Simulation summary

DFT-PBEsol run on HgZn7Se4S4 (space group Pm), -1% biaxial strain in the (001) plane finished: electron effective mass m* = 0.11 m_0
MACE-MPA-0 (machine-learned potential) run on NiCuSi4 (space group P4/mmm), at 6 GPa finished: cell volume per atom = 14 Å³/atom
DFT-PBEsol run on tetragonal ordered Si0.5Ge0.5 (space group I-4m2) finished: lattice parameter a = 3.926 Å, unit-cell edge length c = 16.59 Å, theoretical density = 3.925 g/cm^3, mean nearest-neighbour distance = 2.391 Å, minimum distance from Si to any other atom = 2.371 Å
DFT-PBEsol run on tetragonal CuZrTi (space group I4mm), with the lattice vectors of HfZrCu finished: mean nearest-neighbour distance = 2.786 Å, average of the 13 shortest interatomic distances from the Ti site = 2.996 Å